Calculated properties

## tungstenite (tungsten disulfide) (space group P6_3/mmc), uniaxial [1-100] strain of -1%
GFN1-xTB (tight binding) results
remark: doubtful: it relaxed to a cell whose proportions differ from the given one's by over 8%
strain energy: 1.071 meV atom⁻¹
uniaxial stress (+ tensile, − compressive): -2.016 GPa

## KSrCO3F (space group P-6m2), -2% equibiaxial strain in (0001)
AM05 results
strain energy: 5.434 meV atom⁻¹
mean biaxial stress (tension positive): -2.483 GPa

## W8Hg (space group I4/mmm), uniaxial [001] strain of +3.6%
GFN1-xTB (tight binding) results
strain energy: 15.14 meV atom⁻¹
uniaxial stress (+ tensile, − compressive): 7.568 GPa

## mercury selenide (HgSe) (space group P3_221), -2.25% strain along the [1-100] axis, no transverse cell relaxation
SevenNet-l3i5 (machine-learned potential) results
strain energy: 0.932 meV atom⁻¹
uniaxial stress (+ tensile, − compressive): -0.490 GPa

## SnGeSeTe (space group R3m), -1.5% equibiaxial strain in (0001)
r2SCAN meta-GGA results
strain energy: 3.062 meV atom⁻¹
mean biaxial stress (tension positive): -1.145 GPa

## CdZn3Hg2S5Se (space group Cm), +2.4% equibiaxial strain in (001)
Stillinger-Weber (force field) results
strain energy: 9.823 meV atom⁻¹
mean biaxial stress (tension positive): 2.827 GPa

## ZrNbSn (space group I4/mmm), +3% biaxial strain in (110), no Poisson relaxation
MACE-MPA-0 (machine-learned potential) results
strain energy: 39.33 meV atom⁻¹
mean biaxial stress (tension positive): 8.991 GPa

## MgZnO2 (space group P3m1), +2% biaxial strain in (0001), no Poisson relaxation
PET-OMat-S (machine-learned potential) results
strain energy: 8.506 meV atom⁻¹
mean biaxial stress (tension positive): 5.312 GPa

## InGaS2Se (space group Cmc2_1), uniaxial [010] strain of -0.75%
r2SCAN+rVV10 results
strain energy: 0.145 meV atom⁻¹
uniaxial stress (+ tensile, − compressive): -0.272 GPa

## tetragonal potassium niobate, -4.5% strain along the [001] axis, no transverse cell relaxation
PET-MAD-S 1.6 (machine-learned potential) results
strain energy: 14.48 meV atom⁻¹
uniaxial stress (+ tensile, − compressive): -5.181 GPa

## BaCaS2 (space group R-3m), +1.6% biaxial strain in (0001), no Poisson relaxation
PET-MAD-S 1.6 (machine-learned potential) results
strain energy: 5.278 meV atom⁻¹
mean biaxial stress (tension positive): 1.840 GPa

## Ga4TeSeS2 (space group Cm), -1% equibiaxial strain in (100)
DFT-LDA results
strain energy: 1.889 meV atom⁻¹
mean biaxial stress (tension positive): -1.210 GPa